Sb adatom on freestanding monolayer 1T-SnS2 was studied in rev-vdW-DF2 (remark: depends on the cell's size; a carrier spreads over the cell; not checked against measurements), where its E_form of the neutral state, Sb-rich limit (μ_Sb = bulk Sb) equals 1.18 eV.
a single Hf atom adsorbed on a suspended 2H-WS2 monolayer was studied in HSE (remark: the same atoms are lower as another defect; not checked against measurements), where its ΔHf for q = 0 with hcp Hf as the reservoir equals 4.68 eV.
W_Se–V_Se complex with both defects in the same Se plane of free-standing monolayer 2H-WSe2 was studied in r²SCAN+rVV10 (remark: not checked against measurements), where its formation energy when neutral (from bcc W and solid Se) equals 8.43 eV, its ΔEf, neutral charge state, W-rich conditions equals 6.81 eV and its ΔEf, neutral charge state, Se-rich conditions equals 10.05 eV.
W substituting for Zr in free-standing monolayer 1T-ZrS2 was studied in r²SCAN+rVV10 (remark: a lower bound, as the guest's own compounds aren't counted; not checked against measurements), where its defect formation energy in the neutral charge state, Zr-rich limit, bulk bcc W as the W reservoir equals 4.57 eV and its defect formation energy in the neutral charge state, S-rich limit, bulk bcc W as the W reservoir equals -0.62 eV.
Within rev-vdW-DF2, Cu-for-B substitution in a suspended h-BN monolayer (remark: depends on the cell's size; a lower bound, as the guest's own compounds aren't counted; not checked against measurements) is found to have an E^f(q = 0) at the B-rich limit, Cu chemical potential set by bulk fcc Cu of 7.48 eV and an E^f(q = 0) at the N-rich limit, Cu chemical potential set by bulk fcc Cu of 4.93 eV.
Within r²SCAN+rVV10, O on Se's site beside a vacancy of Se in the same plane in free-standing monolayer 2H-MoSe2 (remark: not checked against measurements) is found to have a defect formation energy in the neutral charge state, with chemical potentials set by O2 gas and solid Se of 1.28 eV.
Within rev-vdW-DF2, 2H-MoS2 (monolayer, free-standing), defect: CN_S (remark: a lower bound, as the guest's own compounds aren't counted; not checked against measurements) is found to have a formation energy for q = 0, Mo-rich, with μ_C set by graphite and μ_N by N2 gas of 2.24 eV and a formation energy for q = 0, S-rich, with μ_C set by graphite and μ_N by N2 gas of 3.58 eV.
Within rev-vdW-DF2, N on Te's site in free-standing monolayer 2H-MoTe2 (remark: not checked against measurements) is found to have a defect formation energy in the neutral charge state, with chemical potentials set by N2 gas and solid Te of 0.69 eV.
Within r²SCAN+rVV10, Pd on Pt's site beside a vacancy of Se in free-standing monolayer 1T-PtSe2 (remark: a lower bound, as the guest's own compounds aren't counted; not checked against measurements) is found to have an E^f(q = 0) at the Pt-rich limit, Pd chemical potential set by bulk fcc Pd of 1.73 eV and an E^f(q = 0) at the Se-rich limit, Pd chemical potential set by bulk fcc Pd of 1.20 eV.
Within rev-vdW-DF2, Mg_In in free-standing monolayer InSe (remark: a lower bound, as the guest's own compounds aren't counted; not checked against measurements) is found to have an E^f[D^0] at the In-rich limit, with hcp Mg as the Mg reservoir of -0.15 eV and an E^f[D^0] at the Se-rich limit, with hcp Mg as the Mg reservoir of -1.04 eV.
H at the P site of monolayer black phosphorus (free-standing) was studied in r²SCAN+rVV10 (remark: not checked against measurements), where its formation energy when neutral (from H2 gas and black P) equals 0.96 eV and its formation energy when neutral (with P from the monolayer itself and the rest from the elements) equals 1.05 eV.
Within HSE, Sn_Ga in free-standing monolayer GaTe (remark: not checked against measurements) is found to have a formation energy when neutral (from α-Sn and solid Ga) of 1.51 eV.
Within rev-vdW-DF2, P-for-Te substitution in a freestanding 2H-phase WTe2 monolayer (remark: not checked against measurements) is found to have a formation energy when neutral (from black P and solid Te) of 0.41 eV.